At the DFT (r2SCAN) level, Ti5Sb3N (space group P63/mcm) shows a Ti 3d orbital occupancy per atom of 3.0, an occupied Ti 3d band center relative to the Fermi level of -2.09 eV, a Sb 5s orbital occupancy per atom of 1.5, an occupied Sb 5s band center relative to the Fermi level of -10.72 eV, a Sb 5p orbital occupancy per atom of 3.7 and an occupied Sb 5p band center relative to the Fermi level of -4.15 eV.
According to DFT (r2SCAN), Sc6GeS3 (space group P21/m) has a Sc 3d orbital occupancy per atom of 2.0, an occupied Sc 3d band center relative to the Fermi level of -2.14 eV, a Ge 4s orbital occupancy per atom of 1.4, an occupied Ge 4s band center relative to the Fermi level of -8.78 eV, a Ge 4p orbital occupancy per atom of 3.4 and an occupied Ge 4p band center relative to the Fermi level of -2.38 eV.